Calculated properties

| formula | symmetry | method | result |
|---|---|---|---|
| V5Ru2 | C2/m | r²SCAN | V 3d contribution to N(EF) in states per eV per V atom 0.64; Ru 4d contribution to N(EF) in states per eV per Ru atom 0.27 |
| Zr2NpLi2S6 | C2/m | r²SCAN | number of electrons in occupied 6d states per Np atom 2.2; number of electrons in occupied 5f states per Np atom 4.1; occupied Np 5f band centre relative to EF -1.38 eV; number of electrons in occupied 4d states per Zr atom 2.7; number of electrons in occupied 3p states per S atom 4.7; occupied S 3p band centre relative to EF -4.14 eV |
| NiZr2Ge | P21/m | r²SCAN | absolute value of eQV_zz/h at the germanium nucleus 9.43 MHz; Ge NQR frequency ν_NQR (highest line) 1.54 MHz |
| V3Rb3O8 | P-3m1 | r²SCAN+U | hole effective mass mh* in the (001) plane 3.4 m₀ |
| HoNa3I6 | C2 | r²SCAN+rVV10 | conduction-band effective mass 1.40 m₀ |
| SrThP2O8 | C2 | r²SCAN | heat of formation -3.19 eV per atom |
| AlInSrTe4 | P4/nbm | r²SCAN+rVV10 | K/G 1.70; vl 3.08 km s⁻¹; transverse elastic wave velocity vt 1.77 km s⁻¹; Debye sound velocity vD 1.96 km s⁻¹; Debye temperature (ΘD) 179 K; minimum lattice thermal conductivity 0.35 W/mK |
| Sn2Ag2Sr3 | Pbcm | r²SCAN | heat of formation -0.58 eV per atom |